Calculated properties

TiPdAl [P63/mmc], (10-10) surface, 15.4 Å film; MS-B86bl; density of states within about 0.2 eV of the Fermi energy: 0.843 states/eV per atom